First-principles data

Within r2SCAN, GeO₅RuSr (C2/c, #15) is found to have a mass density of 5.52 g/cm^3, a ΔE vs. competing phases of 18 meV per atom and a cohesive energy of the solid of 5.28 eV/atom.
Cs₂F₅Rh (P4/mmm, #123) was studied in r2SCAN+rVV10, where its mass density equals 4.56 g/cm^3, its ΔE vs. competing phases equals 34 meV per atom and its cohesive energy of the solid equals 3.99 eV/atom.
LiO₂V (C2/m, #12) was studied in r2SCAN+U, where its mass density equals 4.17 g/cm^3. When LiO2V (R-3m) is measured, the density is 4.4 g/cm³.
As₂BaMnNi (P4/nmm, #129) was studied in r2SCAN, where its mass density equals 6.13 g/cm^3, its ΔE vs. competing phases equals 5 meV per atom, its cohesive energy of the solid equals 4.00 eV/atom and its DOS(EF) equals 0.44 per eV per atom.
Within r2SCAN+U, LiNiO₂ (Pna2₁, #33) is found to have a mass density of 3.83 g/cm^3 and a ΔE vs. competing phases of 167 meV per atom. In experiments on LiNiO2 (layered, R-3m), the density is 4.7 g/cm³.
Cl₆RbSc₂ (Fd-3m, #227) (spin-unpolarized) was studied in r2SCAN, where its mass density equals 2.28 g/cm^3, its cohesive energy of the solid equals 4.09 eV/atom and its DOS(EF) equals 1.51 per eV per atom.
Ce₃Cu₃Sc₂Zr₂ (P4/mmm, #123) was studied in PBE, where its mass density equals 7.09 g/cm^3, its ΔE vs. competing phases equals 27 meV per atom, its cohesive energy of the solid equals 4.56 eV/atom and its DOS(EF) equals 1.12 per eV per atom.
Within r2SCAN, As₂CaCd₂ (P-3m1, #164) is found to have a mass density of 5.69 g/cm^3, a ΔE vs. competing phases of -86 meV per atom and a cohesive energy of the solid of 2.74 eV/atom. Experimentally, it has a density of 5.74 g/cm³ (CaAl2Si2 type, X-ray density, X-ray diffraction).
Within r2SCAN+rVV10, RhVO4 (I41md) is found to have a mass density of 6.00 g/cm^3, a ΔE vs. competing phases of -30 meV per atom and a cohesive energy of the solid of 5.58 eV/atom.
ClF₅Sc₂ (P2/m, #10) was studied in r2SCAN+rVV10, where its mass density equals 2.55 g/cm^3, its ΔE vs. competing phases equals 32 meV per atom and its cohesive energy of the solid equals 5.73 eV/atom.
VCrH4 (P4/mmm) was studied in r2SCAN, where its mass density equals 4.60 g/cm^3, its ΔE vs. competing phases equals -18 meV per atom, its cohesive energy of the solid equals 3.08 eV/atom and its DOS(EF) equals 0.23 per eV per atom.
Within r2SCAN, Cu₂FeO₄ (I4₁/amd, #141) is found to have a mass density of 5.80 g/cm^3, a ΔE vs. competing phases of 13 meV per atom, a cohesive energy of the solid of 4.43 eV/atom and a DOS(EF) of 0.43 per eV per atom.
Within r2SCAN, F₅FePd (Pnna, #52) is found to have a mass density of 4.81 g/cm^3, a ΔE vs. competing phases of 37 meV per atom and a cohesive energy of the solid of 3.95 eV/atom.
Within PBE, OsSi₂ (Fm-3m, #225) is found to have a mass density of 8.74 g/cm^3, a ΔE vs. competing phases of 330 meV per atom, a cohesive energy of the solid of 5.95 eV/atom and a DOS(EF) of 0.67 per eV per atom. Experiment gives OsSi2 (orthorhombic, Cmce) a density of 9.66 g/cm³ (X-ray density, X-ray diffraction).
Within r2SCAN, Ga₈Pt₃U₃ (Immm, #71) is found to have a mass density of 11.85 g/cm^3, a ΔE vs. competing phases of 93 meV per atom, a cohesive energy of the solid of 4.59 eV/atom and a DOS(EF) of 0.72 per eV per atom.
Within r2SCAN, AgBr₂Na (R-3m, #166) is found to have a mass density of 4.78 g/cm^3, a ΔE vs. competing phases of 11 meV per atom and a cohesive energy of the solid of 2.77 eV/atom.